Simulation summary

Formula & System & Theory & Remark & Result \\
\hline
gallium zinc oxide (amorphous, 5 Ga per 1 Zn) & Ga atom (bonded to 4 O; to 5 O without the defect; 3.84 Å from the defect) at an O vacancy (charge +2; the missing O was bonded to 3 Ga; nearest metals Ga at 2.0 Å, Ga at 2.2 Å, Ga at 2.2 Å, Ga at 3.1 Å and Ga at 3.6 Å) & HSE06 on r²SCAN geometries & such values missed their lab check; a learned potential made the glass & quadrupole coupling C_Q of ⁷¹Ga 34.4 MHz \\
amorphous In-Ga oxide (In:Ga = 1:2) & Ga atom (bonded to 4 O; 3.69 Å from the defect) at an O vacancy holding two H (charge +2; as one H on metal and a hydroxyl; the missing O was bonded to 2 In and 1 Ga; nearest metals Ga at 1.9 Å, In at 2.7 Å, Ga at 3.0 Å, Ga at 3.2 Å and In at 3.4 Å) & HSE06 on r²SCAN geometries & such values missed their lab check; a learned potential made the glass & quadrupole coupling C_Q of ⁷¹Ga -17.1 MHz \\
amorphous In-Ga oxide (In:Ga = 1:1) & Ga atom (bonded to 5 O; 2.35 Å from the defect) at interstitial H (charge +1; as a hydroxyl; nearest metals Ga at 2.4 Å, Ga at 2.4 Å, In at 2.8 Å, In at 2.9 Å and Ga at 3.0 Å) & DFT-r2SCAN & such values missed their lab check; a learned potential made the glass; includes a lasting rearrangement of the glass & quadrupole coupling C_Q of ⁷¹Ga 14.5 MHz; field-gradient asymmetry η 0.55 \\
amorphous Ga$_{2}$O$_{3}$ (a-Ga$_{2}$O$_{3}$) & Ga atom (bonded to 6 O at 1.92 to 2.12 Å), quenched sample no. 7, free of defects & HSE06 on r²SCAN geometries & such values missed their lab check; a learned potential made the glass & quadrupole coupling C_Q of ⁷¹Ga -18.2 MHz \\
indium gallium oxide (amorphous, 1 In per 5 Ga) & Ga atom (bonded to 4 O; 3.62 Å from the defect) at an O vacancy holding two H (charge 0; as two H on metals; the missing O was bonded to 3 Ga; nearest metals Ga at 1.9 Å, Ga at 1.9 Å, Ga at 2.1 Å, Ga at 3.1 Å and Ga at 3.6 Å) & LAK on r²SCAN geometries & such values missed their lab check; a learned potential made the glass & quadrupole coupling C_Q of ⁷¹Ga -19.0 MHz \\
amorphous multicomponent oxide with In, Ga and Zn cations in a mole ratio of 1:2:1 & Ga atom (with a share of the trapped electrons; neighbours O at 1.86, 1.87 and 1.89 Å; nearest metal Ga at 2.49 Å; 5.09 Å from the defect) at interstitial H (charge -1; as a hydroxyl; nearest metals Zn at 2.3 Å, Ga at 2.6 Å, In at 2.7 Å, In at 2.7 Å and In at 2.8 Å) & LAK on r²SCAN geometries & such values missed their lab check; a learned potential made the glass; metals trap two of the electrons, and in HSE06 such forms are almost never as stable as charge +1; includes a lasting rearrangement of the glass & quadrupole coupling C_Q of ⁷¹Ga -21.9 MHz; field-gradient asymmetry η 0.15 \\
amorphous multicomponent oxide with In, Ga and Zn cations in a mole ratio of 1:4:1 & Ga atom (bonded to 4 O; to 5 O without the defect; 2.42 Å from the defect) at an O vacancy holding two H (charge 0; as two H on metals; the missing O was bonded to 3 Ga and 1 Zn; nearest metals Ga at 1.7 Å, Ga at 2.0 Å, Ga at 2.4 Å, Zn at 2.7 Å and Ga at 3.5 Å) & HSE06 on r²SCAN geometries & such values missed their lab check; a learned potential made the glass & quadrupole coupling C_Q of ⁷¹Ga 13.7 MHz \\
indium gallium oxide (amorphous, 2 In per 1 Ga) & Ga atom (bonded to 5 O at 1.87 to 2.04 Å), quenched sample no. 6, free of defects & HSE06 on r²SCAN geometries & such values missed their lab check; a learned potential made the glass & quadrupole coupling C_Q of ⁷¹Ga 9.7 MHz \\
gallium zinc oxide (amorphous, 2 Ga per 1 Zn) & Ga atom (bonded to 4 O; 3.41 Å from the defect) at an O vacancy holding one H (charge +1; as H on metal; the missing O was bonded to 2 Ga and 1 Zn; nearest metals Ga at 1.8 Å, Zn at 2.1 Å, Ga at 2.7 Å, Ga at 3.6 Å and Ga at 3.6 Å) & HSE06 on r²SCAN geometries & such values missed their lab check; a learned potential made the glass & quadrupole coupling C_Q of ⁷¹Ga -11.8 MHz \\
amorphous Ga-Zn oxide (Ga:Zn = 1:1) & Ga atom (bonded to 4 O; 3.42 Å from the defect) at an O vacancy holding one H (charge -1; as H on metal; the missing O was bonded to 1 Ga and 2 Zn; nearest metals Zn at 1.5 Å, Zn at 2.1 Å, Ga at 2.7 Å, Ga at 2.9 Å and Ga at 3.4 Å) & LAK on r²SCAN geometries & such values missed their lab check; a learned potential made the glass; metals trap two of the electrons & quadrupole coupling C_Q of ⁷¹Ga 9.0 MHz \\
amorphous In-Ga-Zn oxide (In:Ga:Zn = 2:3:1) & Ga atom (bonded to 5 O; 2.96 Å from the defect) at interstitial H (charge +1; as a hydroxyl; nearest metals Ga at 2.3 Å, Zn at 2.5 Å, In at 2.6 Å, Ga at 3.0 Å and In at 3.2 Å) & HSE06 on r²SCAN geometries & such values missed their lab check; a learned potential made the glass & quadrupole coupling C_Q of ⁷¹Ga 32.5 MHz \\
amorphous multicomponent oxide with In, Ga and Zn cations in a mole ratio of 1:3:2 & Ga atom (with a share of the trapped electrons; neighbours O at 1.92, 1.93 and 1.94 Å; nearest metal Zn at 2.56 Å; 1.55 Å from the defect) at an O vacancy (charge 0; the missing O was bonded to 2 Ga and 2 Zn; nearest metals Zn at 1.5 Å, Ga at 1.5 Å, Zn at 2.3 Å, Ga at 2.3 Å and Ga at 3.5 Å) & DFT-r2SCAN & such values missed their lab check; a learned potential made the glass & quadrupole coupling C_Q of ⁷¹Ga -16.9 MHz; field-gradient asymmetry η 0.79 \\
indium gallium oxide (amorphous, 3 In per 1 Ga) & Ga atom (bonded to 6 O at 1.90 to 2.16 Å), quenched sample no. 6, free of defects & DFT-r2SCAN & such values missed their lab check; a learned potential made the glass & quadrupole coupling C_Q of ⁷¹Ga 12.7 MHz; field-gradient asymmetry η 0.70 \\